DFT results

* breakdown of Hf(HBr)(NH)Br<sub>2</sub> already adsorbed on Hf/N-terminated HfN(100) into Hf(NH)Br<sub>2</sub>* and HBr*: rev-vdW-DF2 (remark: this method missed its lab check; freeing the products takes more than this barrier; a reactant or product has no intact minimum; further bonds break past the saddle) activation barrier relative to the adsorbed reactant 0.12 eV
* the reaction Cu(CH3CH(CH3)NC(CH3)NC(CH3)CH3)* → Cu* + CH3CH(CH3)NC(CH3)NC(CH3)CH3* on Cu(111): r2SCAN+rVV10//rev-vdW-DF2 (remark: the same calculation in rev-vdW-DF2 missed its lab check) activation barrier relative to the adsorbed reactant 0.92 eV
* dissociation of adsorbed HCHO into adsorbed HCO and H on the Co/Si-terminated CoSi(100) surface: RPBE//rev-vdW-DF2 activation barrier relative to the adsorbed reactant 0.45 eV, transition-state energy relative to the gas-phase reactant -0.36 eV
* reaction Ru(acac)2(CO)2* → Ru(CH3C(O)CHC(CH2)O)(acac)(CO)2* + H* on Ru(0001) precovered with 15.7 Si per nm², 1.59 nm² cell, acac: acetylacetonate: RPBE//rev-vdW-DF2 (remark: the search may have missed a lower arrangement of the layer; the barrier may be too low, as DFT didn't follow the whole path; the reactant is unbound in this method, so this means little) activation barrier relative to the adsorbed reactant 0.99 eV
* dissociation of adsorbed Al(C<sub>2</sub>H<sub>5</sub>)<sub>3</sub>Cl into Al(C<sub>2</sub>H<sub>5</sub>)<sub>3</sub>* and Cl* on Al-terminated Al<sub>3</sub>Ta(110): rev-vdW-DF2 (remark: this method missed its lab check; the barrier may be too low, as DFT didn't follow the whole path) activation barrier relative to the adsorbed reactant 0.48 eV
* dissociation of adsorbed MoOI<sub>4</sub> into MoI<sub>4</sub>* and O* on Si-terminated Mo<sub>3</sub>Si(110): optB88-vdW//rev-vdW-DF2 (remark: the same calculation in rev-vdW-DF2 missed its lab check) activation barrier relative to the adsorbed reactant 0.44 eV, transition-state energy relative to the gas-phase reactant -3.81 eV
* breakdown of surface-bound Al(CH<sub>3</sub>)<sub>3</sub> to adsorbed Al(CH<sub>3</sub>)<sub>2</sub> and CH<sub>3</sub> fragments on Al-terminated θ-CuAl<sub>2</sub>(001) already covered by 2.2 × 10¹⁴ acac ligands/cm², 1.83 nm² cell, acac: acetylacetonate: r2SCAN+rVV10//rev-vdW-DF2 (remark: the same calculation in rev-vdW-DF2 missed its lab check on clean surfaces' barriers; the layer has a lower arrangement that the search missed; the layer rearranges into a higher form than its reference, and a lower one may exist; the barrier may be too low, as DFT didn't follow the whole path; getting through the layer probably has a higher barrier) activation barrier relative to the adsorbed reactant 0.82 eV, transition-state energy relative to the gas-phase reactant 0.33 eV
* dissociation of SiN(C(CH<sub>3</sub>)(NCH<sub>3</sub>))(CH<sub>3</sub>)* into Me-amd* and Si* on the Ir(111) surface, Me-amd: N,N'-dimethylacetamidinate: optB88-vdW//rev-vdW-DF2 (remark: the same calculation in rev-vdW-DF2 missed its lab check) activation barrier relative to the adsorbed reactant 0.12 eV
* the reaction Al(EtCp)I* → AlI* + (EtCp)* on Al/Co-terminated CoAl(110): RPBE//rev-vdW-DF2 activation barrier relative to the adsorbed reactant 0.33 eV
* the reaction AlHI* → AlI* + H* on Mo(110): rev-vdW-DF2 (remark: this method missed its lab check; an adsorbate has partly split) activation barrier relative to the adsorbed reactant 0.01 eV
* *CH<sub>3</sub>N → *CH<sub>2</sub>N + *H on C54-TiSi<sub>2</sub>(111) (Si-terminated): rev-vdW-DF2 (remark: this method missed its lab check) activation barrier relative to the adsorbed reactant 1.10 eV
* Ta(NH<sub>2</sub>)* + CH<sub>3</sub>OH* formation from Ta(CH<sub>3</sub>OH)(NH<sub>2</sub>)* on the (10-11) plane of ε-TaN with a terminating N layer: RPBE//rev-vdW-DF2 activation barrier relative to the adsorbed reactant 0.65 eV
* MoI<sub>4</sub>* → MoI<sub>3</sub>* + I* on the Mo/Si-terminated (110) surface of tetragonal MoSi<sub>2</sub>: RPBE//rev-vdW-DF2 (remark: the saddle has no imaginary mode on a rigid slab) activation barrier relative to the adsorbed reactant 0.50 eV, transition-state energy relative to the gas-phase reactant -3.32 eV
* *CH<sub>2</sub>NH → *CHNH + *H over W(110): rev-vdW-DF2 (remark: this method missed its lab check) activation barrier relative to the adsorbed reactant 0.30 eV, transition-state energy relative to the gas-phase reactant -2.52 eV
* Ir(CH<sub>2</sub>CHCH<sub>2</sub>)<sub>3</sub>* → Ir(CH<sub>2</sub>CHCH<sub>2</sub>)<sub>2</sub>(CH<sub>2</sub>CHCH)* + H* on Al/Ir-terminated IrAl(110) with 2.8 preadsorbed CH<sub>2</sub>CHCH<sub>2</sub> per nm², in-plane cell area 1.79 nm²: optB88-vdW//rev-vdW-DF2 (remark: the same calculation in rev-vdW-DF2 missed its lab check on clean surfaces' barriers) activation barrier relative to the adsorbed reactant 0.63 eV, transition-state energy relative to the gas-phase reactant -0.21 eV
* bond cleavage in Mo(NH<sub>3</sub>)F<sub>2</sub>* yielding Mo(NH<sub>2</sub>)F<sub>2</sub>* and H* on the Mo/N-terminated (001) facet of β-phase Mo<sub>2</sub>N: r2SCAN+rVV10//rev-vdW-DF2 (remark: the same calculation in rev-vdW-DF2 missed its lab check; may include the slab's own magnetism) activation barrier relative to the adsorbed reactant 0.85 eV
* the reaction SiCl2OC(CH3)(CHC(CH3)(O))* → acac* + SiCl2* on Ni/Si-terminated NiSi(010) (axes b < a < c), acac: acetylacetonate: optB88-vdW//rev-vdW-DF2 (remark: the same calculation in rev-vdW-DF2 missed its lab check; the barrier may be too low, as DFT didn't follow the whole path) activation barrier relative to the adsorbed reactant 0.30 eV
* decomposition of adsorbed CHCHC(O)CHCCHC to adsorbed CCHCCHCO and adsorbed C<sub>2</sub>H<sub>2</sub> on the Ni(111) surface: RPBE//rev-vdW-DF2 activation barrier relative to the adsorbed reactant 0.61 eV
* reaction SiH2I2* → SiHI2* + H* on Si-terminated CoSi2(111) precovered with 4.0 (Cp) per nm², in-plane cell area 1.49 nm²: RPBE//rev-vdW-DF2 (remark: the reactant is unbound in this method, so this means little) activation barrier relative to the adsorbed reactant 1.73 eV
* *SiCl<sub>4</sub> → *SiCl<sub>3</sub> + *Cl over Rh(111): r2SCAN+rVV10//rev-vdW-DF2 (remark: the same calculation in rev-vdW-DF2 missed its lab check; the saddle is mainly another motion than the bond's breaking; the slab's lower magnetic state isn't used) activation barrier relative to the adsorbed reactant 0.25 eV, transition-state energy relative to the gas-phase reactant -0.54 eV
* the reaction SiCl2N(C(CH3)(NCH3))(CH3)* → SiClN(C(CH3)(NCH3))(CH3)* + Cl* on Ru/Si-terminated CsCl-type RuSi(110): optB88-vdW//rev-vdW-DF2 (remark: the same calculation in rev-vdW-DF2 missed its lab check) activation barrier relative to the adsorbed reactant 0.98 eV